Simulation summary

With r2SCAN+U, we obtain for rhombohedral nickel indium tin oxide NiIn2SnO6 (R3) an average on-site force constant of Ni of 170 N/m, an average on-site force constant of In of 265 N/m, an average on-site force constant of Sn of 418 N/m and an average on-site force constant of O of 201 N/m.
With r2SCAN+rVV10 and r2SCAN, we obtain for Na2AgSb (Cmcm) an electron Fröhlich parameter αe of 0.619, a polaron binding energy for electrons of 12 meV, an electron polaron effective mass of 0.43 m_e, a dimensionless Fröhlich hole–phonon coupling constant of 0.632, a h⁺ polaron binding energy of 12 meV and a m* (hole polaron) of 0.50 m_e.
Calculations on rhombohedral InHgPSe (R3m) with r2SCAN+rVV10 yield a r.m.s. amplitude of thermal vibration of Se along the c-axis at T = 298 K of 0.113 angstrom and a root mean square atomic displacement (Se, ⊥ c, 298 K) of 0.149 angstrom.
With r2SCAN meta-GGA, we obtain for monoclinic Mg3PdO8B2 (C2/m) an average phonon frequency of the Mg atoms of 326 1/cm, an average phonon frequency of the Pd atoms of 275 1/cm, an average phonon frequency of the B atoms of 896 1/cm and an average phonon frequency of the O atoms of 517 1/cm.
Calculations on Cs3W2Cl9 (P63/mmc) with HSE06 hybrid DFT yield a high-frequency dielectric constant ε∞ of 3.12, a real part of the refractive index of 1.77, a birefringence magnitude of 0.135, a R (below Eg) of 0.077 and an electronic part of the polarisability (αel) of 40.1 Å³ per formula unit.
Calculations on rhombohedral lithium hexafluorobismuthate (R-3) with r2SCAN meta-GGA yield a high-frequency dielectric constant ε∞ of 2.33, a vibrational part of the static dielectric constant of 3.43, a real part of the refractive index of 1.53, a birefringence magnitude of 0.000, a R (below Eg) of 0.043 and an electronic part of the polarisability (αel) of 7.74 Å³ per formula unit.
Calculations on orthorhombic Mg2Ba2B2TeO10 (Cmce) (calculated at 300 K) with r2SCAN meta-GGA yield a phonon thermal conductivity (κph) of 3.2 W m⁻¹ K⁻¹, an isotopically pure lattice thermal conductivity of 3.2 W m⁻¹ K⁻¹, a lattice thermal conductivity at a grain size of 100 nm of 2.6 W m⁻¹ K⁻¹, a lattice thermal diffusivity (D_lat) of 1.4 mm²/s, a volumetric specific heat at constant volume of 2.36 MJ/(m³ K) and an anharmonic phonon line width in % of frequency (heat-capacity-weighted average) of 2.5.
Calculations on NaBa2IO6 (Fm-3m) with r2SCAN meta-GGA yield a one-dimensional rms displacement of Na atoms at 298 K of 0.088 angstrom, a one-dimensional rms displacement of Ba atoms at 298 K of 0.084 angstrom, a one-dimensional rms displacement of I atoms at 298 K of 0.060 angstrom and a one-dimensional rms displacement of O atoms at 298 K of 0.105 angstrom.